When orthorhombic lanthanum cobaltate (space group #74) is calculated with HISS (remark: doubtful), the calculated VBM–CBM gap is 3.7 eV. In experiments on LaCoO3 (R-3c), the band gap is 0.3 eV.

We ran GFN1-xTB (tight binding) on trigonal Ga3AlPAs3 (space group #156) (ε_biax = +1% in the (0001) plane) and found that its energy difference ΔE with respect to the unstrained lattice is 1.789 meV/atom and its average in-plane normal stress (+ tensile, − compressive) is 1.239 GPa.

We ran DFT (r2SCAN) on rhombohedral CaCd2ZnS4 (space group #160) and found that its E_f is -1.1 eV per atom.

We ran DFT (r2SCAN) on monoclinic Mo2WRu3Ni6 (space group #12) (remark: without LO-TO splitting) and found that its top zone-centre optical mode is 256 cm-1.

We ran DFT (r2SCAN) on Ga5P4As (space group I-4m2) (remark: without LO-TO splitting) and found that its top zone-centre optical mode is 386 cm-1.

We ran LDA+U on trigonal HfTiSnO6 (space group #149) and found that its calculated minimum direct band gap is 2.612 eV.

When trigonal InAlSb2 (space group #156) (-2.25% (0001) biaxial strain, out-of-plane dimension fixed) is calculated with evGW0@r²SCAN, the calculated VBM–CBM gap is 1.2 eV.

When tetragonal CaCo2SiPb (space group #107) is calculated with DFT (PBEsol), the E_f is -0.3 eV per atom.

When cubic LiScNiSi (space group #216) (+2.4% (001) biaxial strain, out-of-plane dimension fixed) is calculated with Hartree-Fock, the lowest zone-center optical phonon frequency (negative if imaginary) is 154.3 cm-1.

We ran DFT (r2SCAN) on In2Ge2S7 (space group Fd-3m) and found that its mean atomic volume is 21 Å³ per atom.

We ran MS0 on GeSn2SiO8 (space group Cmm2) and found that its directional harmonic mean hole mass ⟨1/m_h*⟩⁻¹ is 1.519 m_0.

When cubic monocalcium silicate perovskite (space group #221) (+2% [001] uniaxial strain, lateral dimensions fixed) is calculated with MACE-MPA-0+D3(BJ) (machine-learned potential), the lowest zone-center optical phonon frequency (negative if imaginary) is 211.2 cm-1.